LaGaO2 (space group P21) by r²SCAN → magnetic moment 0.00 μB per atom
Ti₂GeO₂ (space group P1, no. 1) by r²SCAN → density 5.47 g/cm³, energy above competing phases 97 meV/atom, cohesive energy 5.98 eV/atom, states at Fermi level 0.31 per eV per atom
Ti₂Co₃IrIn₂ (space group Pn3̄m, no. 224) by GGA-PBEsol → formation energy -0.33 eV per atom
Pb₂Cd₄HfO₈ (space group I4/mmm, no. 139) by HSE06 with spin-orbit coupling → band gap by HSE06 with spin-orbit coupling 0.00 eV, inversion energy by HSE06 (negative if inverted) -0.38 eV
Ba₂CuZrN₃ (space group C2/m, no. 12) by r²SCAN → density 5.27 g/cm³, energy above competing phases 290 meV/atom, cohesive energy 4.80 eV/atom
CuGeTe2 (space group I-42d) by r²SCAN → volume 29.3 Å³ per atom
VMoO5 (space group Cc) by r2SCAN+U → shear modulus 28 GPa, Young's modulus 68 GPa
MnFeAl₂ (space group I4/mmm, no. 139) by r²SCAN → volume 13.3 Å³ per atom